First-principles data

PdPt3Ge2 (Pmc2_1, orthorhombic) by r²SCAN => volume 15.5 Å³/atom
Al2C (P6_3/mmc, hexagonal), Pb(Al), 1 in 36 by optB88-vdW (remark: doubtful: it includes the strain energy of another functional's geometry) => substitution energy 3.58 eV
Ti8PbSi3N4 (R-3m, rhombohedral) by MACE-MPA-0 (machine-learned potential) => volume 13.3 Å³/atom
CsYMnBr6 (P312, trigonal) by LDA => largest spin moment on one atom 4.322 μB
indium arsenide, P(In), 1 in 16 by PBEsol => substitution energy 2.05 eV
Sr2Sc2O5 (C2/m), (010) surface, 6.2 Å film by PBEsol => ionization energy 4.19 eV
Nb4Mo5 (I4/mmm, tetragonal) by r²SCAN => density of states within about 0.4 eV of the Fermi level 0.620 states/eV per atom
magnesium oxide, Pd(Mg), 1 in 27 by r²SCAN => net spin moment of the cell 2 μB, largest spin moment on one atom 1.307 μB
CaYPd5Si2 (P4/mmm) by r²SCAN => lattice constant a 4.165 Å, lattice constant c 8.864 Å
Pb7S4Se3 (P1, triclinic) by B3LYP => calculated widest gap near the Fermi level 1.219 eV, calculated gap between filled and empty levels 1.219 eV
La2Ir2Cu(100) surface (Immm, orthorhombic), 8.6 Å film by optB88-vdW (remark: doubtful) => density of states within about 0.2 eV of the Fermi level 0.716 states/eV per atom
Hf6Sb2As, film with its surfaces parallel to the (10-10) planes, about 13 Å thick (on the ordered crystal's own axes), with Ti for the outermost Hf by PBEsol => net magnetic moment 0.01 μB/atom